amorphous Ga-Zn oxide (Ga:Zn = 5:1), Ga atom (neighbours O at 1.87, 1.88, 1.90 and 1.92 Å; nearest metal Ga at 2.94 Å; 2.16 Å from the defect) at an O vacancy (charge +2; the missing O was bonded to 3 Ga; nearest metals Ga at 1.9 Å, Ga at 2.2 Å, Ga at 2.3 Å, Ga at 3.0 Å and Ga at 3.5 Å) by HSE06 on r2SCAN geometries (remark: such values missed their lab check; a learned potential made the glass) -> ⁷¹Ga C_Q 31.9 MHz, EFG asymmetry parameter η 0.12
zinc-blende InP [F-43m], Fe migration by the vacancy mechanism, path: the lowest for long-range travel, on In's site, paired with a vacancy of In, charge -3 by r2SCAN meta-GGA (remark: a rival form or path lies close; this method missed its lab check) -> migration barrier at a hydrostatic volumetric strain of -1.5% 1.520 eV, migration barrier at a hydrostatic volumetric strain of +1.5% 1.517 eV, migration energy at -2% biaxial strain in the (001) plane for the most favorable orientation 1.380 eV, migration energy at +2% biaxial strain in the (001) plane for the most favorable orientation 1.401 eV, diffusion barrier for the most favourable orientation under uniaxial [110] loading, strain -1% 1.470 eV, diffusion barrier for the most favourable orientation under uniaxial [110] loading, strain +1% 1.486 eV
am-In2O3, In atom (neighbours O at 2.12, 2.12, 2.14, 2.17, 2.27 and 2.33 Å; nearest metal In at 3.10 Å), pristine structure from quench run 5 by r2SCAN ΔSCF (remark: not checked against measurements; a learned potential made the glass) -> ΔE_B(In 3d) with respect to the pristine-film In average -0.11 eV
hydroxylated monoclinic HfO2(-111), with 2.3 terminal OH and 2.3 bridging OH per nm², Cl atom (bonded to Hf of the surface) of intact adsorbed SiMe2Cl2, coverage 0.76 per nm² by HSE06 ΔSCF on r2SCAN+rVV10 geometries (remark: not checked against measurements; partly dissociated, with a bond stretched by over 18%; at best metastable, as a reacted form is lower) -> core-level Cl 2p3/2 binding-energy shift (relative to Cl bonded to Si in gaseous SiMe2Cl2) -2.65 eV
crystalline Si3Ge (P-4m2) with 1.9×10²⁰ cm⁻³ of In impurities at 0.521% Si-site occupancy, ordered alloy, periodic neutral dopants, site beside 2 Si and 2 Ge, undoped r2SCAN lattice, site symmetry mm2, no SOC by LAK on r2SCAN geometries (remark: not checked against measurements; another form is close in energy, and other methods may prefer it) -> energy of the VBM above the Fermi level for the undoped host at the same hole concentration, assuming rigid bands 0.120 eV, DOS at the Fermi level in the rigid-band approximation (undoped host, same hole density) 2.6e+21 per eV per cm³
Cl_O in amorphous In-Ga-Zn-O (In:Ga:Zn = 1:2:1) by DD-PBE0 (remark: a learned potential made the glass; not checked against measurements; a lower hop is often missed; one hop doesn't show how mobile it is) -> σ_site of the lowest single-jump barrier for Cl migration, charge +1 0.29 eV
near-interface N_O plus H in an a-Al2O3/a-InGaZn4O7 stack, 0.3 Å into the a-Al2O3 from interface 1 by TASK (remark: one site in one model; a metastable level in HSE06; the glass itself may hold the carrier; includes a wider rearrangement of the stack; the same calculation in HSE06 missed its lab check) -> E_t − E_v (+3/+2), a-InGaZn4O7 0.08 eV
OH-terminated α-cristobalite SiO2(101) with 4.9 OH nm⁻² as single silanols, reaction O-SiMe(OMe)2* + H2O → O-SiMe(OH)(OMe)* + MeOH (co-reactant's ligand exchange; following O-H* + SiMe(OMe)3 → O-SiMe(OMe)2* + MeOH; the grafted Si is bonded to one O of the surface), cell area 1.63 nm² by RPBE//r2SCAN+rVV10 (remark: r2SCAN+rVV10 missed its lab check on barriers; a higher saddle may lie on the way) -> ΔE‡ relative to the adsorbed reactants 1.50 eV, TS energy relative to isolated reactants 1.16 eV, E(TS) − E(adsorbed products) 1.45 eV